{"compound": "TiP2Se6", "space_group": "R3, No. 146", "method": "r2SCANh", "calculated band gap [eV]": 2.00}
{"compound": "Mn2HfSi2O9", "space_group": "Cm, No. 8", "method": "r2SCAN+U+rVV10", "total magnetic moment per atom [μB/atom]": 0.00}
{"compound": "Cr3Mn2", "space_group": "I4/mmm", "method": "r2SCAN+rVV10", "D_calc [g cm⁻³]": 6.81, "formation energy ΔE_cp relative to the most competing phases [meV atom⁻¹]": 28, "atomization energy per atom [eV/atom]": 3.61, "electronic density of states at the Fermi level N(E_F) [per eV per atom]": 0.44}
{"compound": "Fe7CoB16 (iron cobalt boride)", "space_group": "Pm, No. 6", "method": "r²SCAN", "G-modulus [GPa]": 237, "tensile modulus [GPa]": 571}
{"compound": "Cu2ZnO2", "space_group": "Pca21", "method": "r²SCAN", "volume [Å³/atom]": 12.2}
{"compound": "SrAuSF", "space_group": "Cmme, No. 67", "method": "HSE06", "calculated smallest direct gap [eV]": 1.93}
{"compound": "TlGeSe3", "space_group": "P2_1/c, No. 14", "method": "r²SCAN", "enthalpy of formation [eV/atom]": -0.35}
{"compound": "AlHfF7", "space_group": "P-1", "method": "r2SCAN+rVV10", "calculated smallest direct gap [eV]": 7.38}